When gaseous Zr(OMe) (name: methoxozirconium) is calculated with binary-encounter-Bethe (BEB) theory on Hartree-Fock orbitals with an ωB97M-V threshold (remark: not checked against measurements; Hartree-Fock's electronic state may differ from DFT's), the total cross section for ionization by electron impact at 50 eV is 10.2 Å², the total cross section for ionization by electron impact at 70 eV is 10.2 Å², the total cross section for ionization by electron impact at 100 eV is 9.65 Å², the total cross section for ionization by electron impact at 200 eV is 7.45 Å², the total cross section for ionization by electron impact at 500 eV is 4.34 Å² and the total cross section for ionization by electron impact at 1000 eV is 2.62 Å². When gaseous SiHEt2 (name: diethylhydridosilicon) is calculated with binary-encounter-Bethe (BEB) theory on Hartree-Fock orbitals with an ωB97M-V threshold (remark: not checked against measurements), the total cross section for ionization by electron impact at 50 eV is 14.4 Å², the total cross section for ionization by electron impact at 70 eV is 15.0 Å², the total cross section for ionization by electron impact at 100 eV is 14.3 Å², the total cross section for ionization by electron impact at 200 eV is 11.1 Å², the total cross section for ionization by electron impact at 500 eV is 6.35 Å² and the total cross section for ionization by electron impact at 1000 eV is 3.81 Å². When gaseous ZrH2Cl (name: chlorodihydridozirconium) is calculated with binary-encounter-Bethe (BEB) theory on Hartree-Fock orbitals with an ωB97M-V threshold (remark: not checked against measurements; Hartree-Fock's electronic state may differ from DFT's; a structure keeps a stray imaginary mode), the total cross section for ionization by electron impact at 50 eV is 8.68 Å², the total cross section for ionization by electron impact at 70 eV is 8.85 Å², the total cross section for ionization by electron impact at 100 eV is 8.37 Å², the total cross section for ionization by electron impact at 200 eV is 6.40 Å², the total cross section for ionization by electron impact at 500 eV is 3.66 Å² and the total cross section for ionization by electron impact at 1000 eV is 2.19 Å². We ran binary-encounter-Bethe (BEB) theory on Hartree-Fock orbitals with an ωB97M-V threshold on gaseous Mo(CO)2 (name: dicarbonylmolybdenum) (remark: not checked against measurements; Hartree-Fock's electronic state may differ from DFT's; a ground state's spin is unsure) and found that its total cross section for ionization by electron impact at 50 eV is 10.8 Å², its total cross section for ionization by electron impact at 70 eV is 11.5 Å², its total cross section for ionization by electron impact at 100 eV is 11.4 Å², its total cross section for ionization by electron impact at 200 eV is 9.35 Å², its total cross section for ionization by electron impact at 500 eV is 5.67 Å² and its total cross section for ionization by electron impact at 1000 eV is 3.48 Å². When gaseous Ni(CO)3(OH2) (name: aquatricarbonylnickel) is calculated with binary-encounter-Bethe (BEB) theory on Hartree-Fock orbitals with an ωB97M-V threshold (remark: not checked against measurements; its ionization threshold is unsure; Hartree-Fock's electronic state may differ from DFT's), the total cross section for ionization by electron impact at 50 eV is 10.8 Å², the total cross section for ionization by electron impact at 70 eV is 12.4 Å², the total cross section for ionization by electron impact at 100 eV is 13.2 Å², the total cross section for ionization by electron impact at 200 eV is 12.0 Å², the total cross section for ionization by electron impact at 500 eV is 7.99 Å² and the total cross section for ionization by electron impact at 1000 eV is 5.13 Å². We ran binary-encounter-Bethe (BEB) theory on Hartree-Fock orbitals with an ωB97M-V threshold on gaseous CuCp(C2H4) (name: (cyclopentadienyl)(ethylene)copper) (remark: not checked against measurements; Hartree-Fock's electronic state may differ from DFT's) and found that its total cross section for ionization by electron impact at 50 eV is 16.0 Å², its total cross section for ionization by electron impact at 70 eV is 17.5 Å², its total cross section for ionization by electron impact at 100 eV is 17.6 Å², its total cross section for ionization by electron impact at 200 eV is 15.0 Å², its total cross section for ionization by electron impact at 500 eV is 9.45 Å² and its total cross section for ionization by electron impact at 1000 eV is 5.93 Å². When gaseous Hf(OH) (name: hydroxohafnium) is calculated with binary-encounter-Bethe (BEB) theory on Hartree-Fock orbitals with an ωB97M-V threshold (remark: not checked against measurements; its ionization threshold is unsure; Hartree-Fock's electronic state may differ from DFT's), the total cross section for ionization by electron impact at 50 eV is 7.99 Å², the total cross section for ionization by electron impact at 70 eV is 7.86 Å², the total cross section for ionization by electron impact at 100 eV is 7.30 Å², the total cross section for ionization by electron impact at 200 eV is 5.56 Å², the total cross section for ionization by electron impact at 500 eV is 3.22 Å² and the total cross section for ionization by electron impact at 1000 eV is 1.95 Å². We ran binary-encounter-Bethe (BEB) theory on Hartree-Fock orbitals with an ωB97M-V threshold on gaseous Mo(EtCp)2H (name: bis(ethylcyclopentadienyl)hydridomolybdenum) (remark: not checked against measurements; Hartree-Fock's electronic state may differ from DFT's) and found that its total cross section for ionization by electron impact at 50 eV is 36.1 Å², its total cross section for ionization by electron impact at 70 eV is 38.1 Å², its total cross section for ionization by electron impact at 100 eV is 36.9 Å², its total cross section for ionization by electron impact at 200 eV is 29.2 Å², its total cross section for ionization by electron impact at 500 eV is 17.0 Å² and its total cross section for ionization by electron impact at 1000 eV is 10.3 Å². When gaseous W(NtBu)2(NMe2) (name: bis(tert-butylimido)(dimethylamido)tungsten) is calculated with binary-encounter-Bethe (BEB) theory on Hartree-Fock orbitals with an ωB97M-V threshold (remark: not checked against measurements; Hartree-Fock's electronic state may differ from DFT's), the total cross section for ionization by electron impact at 50 eV is 34.6 Å², the total cross section for ionization by electron impact at 70 eV is 36.9 Å², the total cross section for ionization by electron impact at 100 eV is 36.1 Å², the total cross section for ionization by electron impact at 200 eV is 28.8 Å², the total cross section for ionization by electron impact at 500 eV is 17.0 Å² and the total cross section for ionization by electron impact at 1000 eV is 10.3 Å². When gaseous InH(OiPr) (name: hydrido(isopropoxo)indium) is calculated with binary-encounter-Bethe (BEB) theory on Hartree-Fock orbitals with an ωB97M-V threshold (remark: not checked against measurements), the total cross section for ionization by electron impact at 50 eV is 12.8 Å², the total cross section for ionization by electron impact at 70 eV is 13.8 Å², the total cross section for ionization by electron impact at 100 eV is 13.6 Å², the total cross section for ionization by electron impact at 200 eV is 11.1 Å², the total cross section for ionization by electron impact at 500 eV is 6.76 Å² and the total cross section for ionization by electron impact at 1000 eV is 4.17 Å². We ran binary-encounter-Bethe (BEB) theory on Hartree-Fock orbitals with an ωB97M-V threshold on gaseous TaCl(NH2) (name: amidochlorotantalum) (remark: not checked against measurements; Hartree-Fock's electronic state may differ from DFT's; a ground state's spin is unsure; spin-contaminated) and found that its total cross section for ionization by electron impact at 50 eV is 10.7 Å², its total cross section for ionization by electron impact at 70 eV is 11.0 Å², its total cross section for ionization by electron impact at 100 eV is 10.5 Å², its total cross section for ionization by electron impact at 200 eV is 8.18 Å², its total cross section for ionization by electron impact at 500 eV is 4.74 Å² and its total cross section for ionization by electron impact at 1000 eV is 2.86 Å². When gaseous TiCp(NMe2) (name: (cyclopentadienyl)(dimethylamido)titanium) is calculated with binary-encounter-Bethe (BEB) theory on Hartree-Fock orbitals with an ωB97M-V threshold (remark: not checked against measurements; Hartree-Fock's electronic state may differ from DFT's), the total cross section for ionization by electron impact at 50 eV is 21.6 Å², the total cross section for ionization by electron impact at 70 eV is 22.8 Å², the total cross section for ionization by electron impact at 100 eV is 22.2 Å², the total cross section for ionization by electron impact at 200 eV is 17.7 Å², the total cross section for ionization by electron impact at 500 eV is 10.5 Å² and the total cross section for ionization by electron impact at 1000 eV is 6.35 Å². When gaseous Ta(SH)2 (name: bis(sulfanyl)tantalum) is calculated with binary-encounter-Bethe (BEB) theory on Hartree-Fock orbitals with an ωB97M-V threshold (remark: not checked against measurements; Hartree-Fock's electronic state may differ from DFT's; a ground state's spin is unsure), the total cross section for ionization by electron impact at 50 eV is 13.1 Å², the total cross section for ionization by electron impact at 70 eV is 13.1 Å², the total cross section for ionization by electron impact at 100 eV is 12.3 Å², the total cross section for ionization by electron impact at 200 eV is 9.22 Å², the total cross section for ionization by electron impact at 500 eV is 5.20 Å² and the total cross section for ionization by electron impact at 1000 eV is 3.10 Å². We ran binary-encounter-Bethe (BEB) theory on Hartree-Fock orbitals with an ωB97M-V threshold on gaseous Te(NMe2) (name: (dimethylamido)tellurium) (remark: not checked against measurements; its ionization threshold is unsure) and found that its total cross section for ionization by electron impact at 50 eV is 12.7 Å², its total cross section for ionization by electron impact at 70 eV is 13.0 Å², its total cross section for ionization by electron impact at 100 eV is 12.3 Å², its total cross section for ionization by electron impact at 200 eV is 9.36 Å², its total cross section for ionization by electron impact at 500 eV is 5.33 Å² and its total cross section for ionization by electron impact at 1000 eV is 3.19 Å². We ran binary-encounter-Bethe (BEB) theory on Hartree-Fock orbitals with an ωB97M-V threshold on gaseous LaH (name: lanthanum monohydride) (remark: not checked against measurements; its ionization threshold is unsure; Hartree-Fock's electronic state may differ from DFT's; spin-contaminated) and found that its total cross section for ionization by electron impact at 50 eV is 9.38 Å², its total cross section for ionization by electron impact at 70 eV is 8.70 Å², its total cross section for ionization by electron impact at 100 eV is 7.65 Å², its total cross section for ionization by electron impact at 200 eV is 5.34 Å², its total cross section for ionization by electron impact at 500 eV is 2.87 Å² and its total cross section for ionization by electron impact at 1000 eV is 1.68 Å². We ran binary-encounter-Bethe (BEB) theory on Hartree-Fock orbitals with an ωB97M-V threshold on gaseous TaI2 (name: tantalum diiodide) (remark: not checked against measurements; Hartree-Fock's electronic state may differ from DFT's; a ground state's spin is unsure) and found that its total cross section for ionization by electron impact at 50 eV is 16.5 Å², its total cross section for ionization by electron impact at 70 eV is 16.2 Å², its total cross section for ionization by electron impact at 100 eV is 14.7 Å², its total cross section for ionization by electron impact at 200 eV is 10.8 Å², its total cross section for ionization by electron impact at 500 eV is 5.94 Å² and its total cross section for ionization by electron impact at 1000 eV is 3.51 Å². We ran binary-encounter-Bethe (BEB) theory on Hartree-Fock orbitals with an ωB97M-V threshold on gaseous Zr(NH2)3 (name: triamidozirconium) (remark: not checked against measurements; Hartree-Fock's electronic state may differ from DFT's) and found that its total cross section for ionization by electron impact at 50 eV is 12.4 Å², its total cross section for ionization by electron impact at 70 eV is 13.0 Å², its total cross section for ionization by electron impact at 100 eV is 12.6 Å², its total cross section for ionization by electron impact at 200 eV is 10.0 Å², its total cross section for ionization by electron impact at 500 eV is 5.91 Å² and its total cross section for ionization by electron impact at 1000 eV is 3.59 Å². We ran binary-encounter-Bethe (BEB) theory on Hartree-Fock orbitals with an ωB97M-V threshold on gaseous TaCl(OEt) (name: chloro(ethoxo)tantalum) (remark: not checked against measurements; Hartree-Fock's electronic state may differ from DFT's; a ground state's spin is unsure; spin-contaminated) and found that its total cross section for ionization by electron impact at 50 eV is 14.1 Å², its total cross section for ionization by electron impact at 70 eV is 14.8 Å², its total cross section for ionization by electron impact at 100 eV is 14.4 Å², its total cross section for ionization by electron impact at 200 eV is 11.4 Å², its total cross section for ionization by electron impact at 500 eV is 6.70 Å² and its total cross section for ionization by electron impact at 1000 eV is 4.06 Å². When gaseous Ru(allyl)2(cod) (name: bis(allyl)(1,5-cyclooctadiene)ruthenium) is calculated with binary-encounter-Bethe (BEB) theory on Hartree-Fock orbitals with an ωB97M-V threshold (remark: not checked against measurements; Hartree-Fock's electronic state may differ from DFT's), the total cross section for ionization by electron impact at 50 eV is 37.6 Å², the total cross section for ionization by electron impact at 70 eV is 39.8 Å², the total cross section for ionization by electron impact at 100 eV is 38.7 Å², the total cross section for ionization by electron impact at 200 eV is 30.7 Å², the total cross section for ionization by electron impact at 500 eV is 18.0 Å² and the total cross section for ionization by electron impact at 1000 eV is 10.9 Å². We ran binary-encounter-Bethe (BEB) theory on Hartree-Fock orbitals with an ωB97M-V threshold on gaseous WCpH (name: (cyclopentadienyl)hydridotungsten) (remark: not checked against measurements; Hartree-Fock's electronic state may differ from DFT's) and found that its total cross section for ionization by electron impact at 50 eV is 16.7 Å², its total cross section for ionization by electron impact at 70 eV is 17.2 Å², its total cross section for ionization by electron impact at 100 eV is 16.5 Å², its total cross section for ionization by electron impact at 200 eV is 12.9 Å², its total cross section for ionization by electron impact at 500 eV is 7.50 Å² and its total cross section for ionization by electron impact at 1000 eV is 4.53 Å². We ran binary-encounter-Bethe (BEB) theory on Hartree-Fock orbitals with an ωB97M-V threshold on gaseous Ru(C2H4)(CO) (name: carbonyl(ethylene)ruthenium) (remark: not checked against measurements; Hartree-Fock's electronic state may differ from DFT's; a ground state's spin is unsure) and found that its total cross section for ionization by electron impact at 50 eV is 14.1 Å², its total cross section for ionization by electron impact at 70 eV is 14.9 Å², its total cross section for ionization by electron impact at 100 eV is 14.6 Å², its total cross section for ionization by electron impact at 200 eV is 11.8 Å², its total cross section for ionization by electron impact at 500 eV is 7.07 Å² and its total cross section for ionization by electron impact at 1000 eV is 4.32 Å². When gaseous SnBr (name: tin monobromide) is calculated with binary-encounter-Bethe (BEB) theory on Hartree-Fock orbitals with an ωB97M-V threshold (remark: not checked against measurements), the total cross section for ionization by electron impact at 50 eV is 9.09 Å², the total cross section for ionization by electron impact at 70 eV is 8.77 Å², the total cross section for ionization by electron impact at 100 eV is 7.90 Å², the total cross section for ionization by electron impact at 200 eV is 5.62 Å², the total cross section for ionization by electron impact at 500 eV is 3.04 Å² and the total cross section for ionization by electron impact at 1000 eV is 1.78 Å². We ran binary-encounter-Bethe (BEB) theory on Hartree-Fock orbitals with an ωB97M-V threshold on gaseous V(NEtMe)2 (name: bis(ethylmethylamido)vanadium) (remark: not checked against measurements; Hartree-Fock's electronic state may differ from DFT's) and found that its total cross section for ionization by electron impact at 50 eV is 23.2 Å², its total cross section for ionization by electron impact at 70 eV is 24.7 Å², its total cross section for ionization by electron impact at 100 eV is 24.2 Å², its total cross section for ionization by electron impact at 200 eV is 19.4 Å², its total cross section for ionization by electron impact at 500 eV is 11.5 Å² and its total cross section for ionization by electron impact at 1000 eV is 7.02 Å². When gaseous ZrF(NMe2)2 (name: bis(dimethylamido)fluorozirconium) is calculated with binary-encounter-Bethe (BEB) theory on Hartree-Fock orbitals with an ωB97M-V threshold (remark: not checked against measurements; Hartree-Fock's electronic state may differ from DFT's), the total cross section for ionization by electron impact at 50 eV is 19.2 Å², the total cross section for ionization by electron impact at 70 eV is 20.5 Å², the total cross section for ionization by electron impact at 100 eV is 20.2 Å², the total cross section for ionization by electron impact at 200 eV is 16.4 Å², the total cross section for ionization by electron impact at 500 eV is 9.78 Å² and the total cross section for ionization by electron impact at 1000 eV is 5.97 Å². We ran binary-encounter-Bethe (BEB) theory on Hartree-Fock orbitals with an ωB97M-V threshold on gaseous Ga(PH3) (name: (phosphine)gallium) (remark: not checked against measurements) and found that its total cross section for ionization by electron impact at 50 eV is 9.51 Å², its total cross section for ionization by electron impact at 70 eV is 9.28 Å², its total cross section for ionization by electron impact at 100 eV is 8.48 Å², its total cross section for ionization by electron impact at 200 eV is 6.31 Å², its total cross section for ionization by electron impact at 500 eV is 3.67 Å² and its total cross section for ionization by electron impact at 1000 eV is 2.26 Å². When gaseous Ni(CO)3(NH3) (name: amminetricarbonylnickel) is calculated with binary-encounter-Bethe (BEB) theory on Hartree-Fock orbitals with an ωB97M-V threshold (remark: not checked against measurements; its ionization threshold is unsure; Hartree-Fock's electronic state may differ from DFT's), the total cross section for ionization by electron impact at 50 eV is 11.9 Å², the total cross section for ionization by electron impact at 70 eV is 13.6 Å², the total cross section for ionization by electron impact at 100 eV is 14.3 Å², the total cross section for ionization by electron impact at 200 eV is 12.9 Å², the total cross section for ionization by electron impact at 500 eV is 8.49 Å² and the total cross section for ionization by electron impact at 1000 eV is 5.43 Å². We ran binary-encounter-Bethe (BEB) theory on Hartree-Fock orbitals with an ωB97M-V threshold on gaseous RuF(CO)4 (name: tetracarbonylfluororuthenium) (remark: not checked against measurements; Hartree-Fock's electronic state may differ from DFT's) and found that its total cross section for ionization by electron impact at 50 eV is 12.6 Å², its total cross section for ionization by electron impact at 70 eV is 14.5 Å², its total cross section for ionization by electron impact at 100 eV is 15.1 Å², its total cross section for ionization by electron impact at 200 eV is 13.3 Å², its total cross section for ionization by electron impact at 500 eV is 8.52 Å² and its total cross section for ionization by electron impact at 1000 eV is 5.35 Å². When gaseous Ta(OEt)2 (name: diethoxotantalum) is calculated with binary-encounter-Bethe (BEB) theory on Hartree-Fock orbitals with an ωB97M-V threshold (remark: not checked against measurements; Hartree-Fock's electronic state may differ from DFT's; a ground state's spin is unsure), the total cross section for ionization by electron impact at 50 eV is 17.7 Å², the total cross section for ionization by electron impact at 70 eV is 18.8 Å², the total cross section for ionization by electron impact at 100 eV is 18.3 Å², the total cross section for ionization by electron impact at 200 eV is 14.7 Å², the total cross section for ionization by electron impact at 500 eV is 8.74 Å² and the total cross section for ionization by electron impact at 1000 eV is 5.33 Å². When gaseous LaF (name: lanthanum monofluoride) is calculated with binary-encounter-Bethe (BEB) theory on Hartree-Fock orbitals with an ωB97M-V threshold (remark: not checked against measurements; its ionization threshold is unsure; Hartree-Fock's electronic state may differ from DFT's; spin-contaminated), the total cross section for ionization by electron impact at 50 eV is 8.46 Å², the total cross section for ionization by electron impact at 70 eV is 8.19 Å², the total cross section for ionization by electron impact at 100 eV is 7.53 Å², the total cross section for ionization by electron impact at 200 eV is 5.67 Å², the total cross section for ionization by electron impact at 500 eV is 3.27 Å² and the total cross section for ionization by electron impact at 1000 eV is 1.98 Å². When gaseous AlH(OH) (name: hydrido(hydroxo)aluminium) is calculated with binary-encounter-Bethe (BEB) theory on Hartree-Fock orbitals with an ωB97M-V threshold (remark: not checked against measurements), the total cross section for ionization by electron impact at 50 eV is 5.31 Å², the total cross section for ionization by electron impact at 70 eV is 5.42 Å², the total cross section for ionization by electron impact at 100 eV is 5.15 Å², the total cross section for ionization by electron impact at 200 eV is 3.98 Å², the total cross section for ionization by electron impact at 500 eV is 2.31 Å² and the total cross section for ionization by electron impact at 1000 eV is 1.39 Å². We ran binary-encounter-Bethe (BEB) theory on Hartree-Fock orbitals with an ωB97M-V threshold on gaseous W(CO)2 (name: dicarbonyltungsten) (remark: not checked against measurements; Hartree-Fock's electronic state may differ from DFT's) and found that its total cross section for ionization by electron impact at 50 eV is 10.9 Å², its total cross section for ionization by electron impact at 70 eV is 11.6 Å², its total cross section for ionization by electron impact at 100 eV is 11.3 Å², its total cross section for ionization by electron impact at 200 eV is 9.24 Å², its total cross section for ionization by electron impact at 500 eV is 5.57 Å² and its total cross section for ionization by electron impact at 1000 eV is 3.41 Å². We ran binary-encounter-Bethe (BEB) theory on Hartree-Fock orbitals with an ωB97M-V threshold on gaseous Sn(OEt) (name: ethoxotin) (remark: not checked against measurements) and found that its total cross section for ionization by electron impact at 50 eV is 10.9 Å², its total cross section for ionization by electron impact at 70 eV is 11.2 Å², its total cross section for ionization by electron impact at 100 eV is 10.7 Å², its total cross section for ionization by electron impact at 200 eV is 8.34 Å², its total cross section for ionization by electron impact at 500 eV is 4.82 Å² and its total cross section for ionization by electron impact at 1000 eV is 2.91 Å².